{"compound": "VCrB2", "space_group": "Amm2", "system": "W_V center, substitution level 1/7", "method": "HSE06", "average DOS within approximately ±0.4 eV of the Fermi level [states/eV per atom]": 0.356}
{"compound": "Ga4P2AsSb", "space_group": "Pm", "system": "neutral Ga_As center, 32-atom simulation cell, with respect to the elemental phases", "method": "mBEEF", "remark": "doubtful: it includes the strain energy of another functional's geometry", "ΔE_f [eV]": 1.79}
{"compound": "CuMn2Sn2", "space_group": "P2/c", "system": "Bi_Sn center (6-fold site), substitution level 1/12", "method": "GGA-PBEsol", "substitution energy [eV]": 0.78}
{"compound": "Ag2Ga2STe3", "space_group": "C2", "system": "neutral V_Ag center, 32-atom simulation cell, with respect to the elemental phases", "method": "HSE06", "remark": "doubtful: it includes the strain energy of another functional's geometry", "ΔE_f [eV]": 1.25}
{"compound": "SrRh2Sn2 (100) surface", "space_group": "I4/mmm", "system": "film thickness 4.4 Å", "method": "PET-OMAD-S (machine-learned potential)", "surface energy γ [J m-2]": 1.03}
{"compound": "NbSi26C27", "space_group": "F-43m", "method": "r²SCAN", "remark": "doubtful", "highest spin moment of any atom [μB]": 0.027}
{"compound": "CmAs", "system": "slab cut parallel to the (001) plane, thickness ca. 12 Å, Cm → Sn substitution at the outermost Cm positions", "method": "r²SCAN", "total magnetic moment per atom [μB/atom]": 1.73}
{"compound": "SrAgZnSi2", "space_group": "I-4m2", "method": "HSE06", "average DOS within approximately ±0.4 eV of the Fermi level [states/eV per atom]": 0.188}
{"compound": "ScZr4In", "space_group": "Cmmm", "method": "HISS", "computed band gap [eV]": 0.00}
{"compound": "Ni2P2O7 (110) surface", "space_group": "C2/m", "system": "film thickness 9.9 Å", "method": "r²SCAN", "remark": "not the ground state", "surface energy γ [J m-2]": 0.58}
{"compound": "Zn2NF", "space_group": "Fddd", "method": "r²SCAN", "computed band gap [eV]": 0.72, "observed": "Zn2NF (phase not stated): band gap = 2.8 eV"}
{"compound": "Y2Al3Si2", "space_group": "C2/m", "system": "(100) surface, 14.9 Å film", "method": "HSE06", "remark": "doubtful: it includes the strain energy of another functional's geometry", "surface energy γ [J m-2]": 1.33}
{"compound": "BaRhTeO6 (11-20) surface", "space_group": "P312", "system": "film thickness 10.5 Å", "method": "r²SCAN", "total magnetic moment per atom [μB/atom]": 0.00}
{"compound": "Hf2MoRu", "space_group": "P4/mmm", "method": "LDA", "average DOS within approximately ±0.2 eV of the Fermi level [states/eV per atom]": 0.783, "average electron speed at the Fermi level [10⁵ m/s]": 5.360}
{"compound": "Ti3TaCoAl5", "space_group": "P4mm", "method": "r²SCAN", "a-axis lattice constant [Å]": 2.810, "c lattice constant [Å]": 19.22}
{"compound": "SnSeTe", "space_group": "C2", "method": "GGA-PBEsol", "heat of formation [eV per atom]": -0.17}